Simulation summary

formula & space group & case & method & remark & result & experiment \\
\hline
SnPbSSe & - & 2D slab & LAK & doubtful & ionization energy 3.82 eV & - \\
TiWS$_{2}$Se$_{2}$ & - & 2D slab & PBEsol & - & mean distance to the nearest neighbour 2.447 Å; height between the outermost atoms 3.335 Å; lattice constant a 3.246 Å; lattice constant b 5.725 Å; mean distance from the Ti site to its 6 nearest neighbours 2.494 Å & - \\
ordered Ga$_{0.5}$Al$_{0.5}$P$_{0.5}$Sb$_{0.5}$ & Pmm2, #25 & - & HSE06@PBE & doubtful: the step to a band edge, which was taken from another method's bands, may not hold here & computed band gap 0.86 eV & - \\
SnO$_{2}$ (tin dioxide) & P4$_{2}$/mnm, #136 & cell parameters taken from TiO$_{2}$ & LDA & - & lowest optical phonon at the zone centre (negative if imaginary) -188.7 cm⁻¹; mean electronic relative permittivity 3.752; long-wavelength refractive index (mean over directions) 1.937; birefringence (extraordinary less ordinary index) 0.049 & unstrained SnO2 (cassiterite, P42/mnm): size of the birefringence 0.096 (at 589 nm, mean value, natural mineral); unstrained SnO2 (rutile, P42/mnm): electronic permittivity 4; unstrained SnO2 (tetragonal, P42/mnm): refractive index 1.997 (293 K) \\
InGa5N6 & Cm & +3% uniaxial strain along [001], other dimensions held & PBEsol & - & hole mass (harmonic mean over directions) 0.359 m_e; energy relative to the unstrained cell 11.02 meV/atom; uniaxial stress, positive in tension 9.838 GPa & - \\
TaAs$_{2}$ (tantalum diarsenide) & I4/mmm, #139 & - & PET-OMat-S (machine-learned potential) & doubtful: it includes the strain energy of another functional's geometry & formation energy -0.22 eV/atom & - \\
BiSb$_{3}$Se$_{3}$Te$_{3}$ & R3m, #160 & - & rev-vdW-DF2 & - & volume 31.1 Å³/atom & - \\
perovskite SrVO$_{3}$ & - & +2.4% (110) biaxial strain & PBEsol & - & net magnetic moment 0.00 μB/atom & - \\